Calculated properties

GLLB-SC run on tetragonal CTe2 (space group P42/mnm, tetragonal) finished: electron effective mass = 0.86 m_0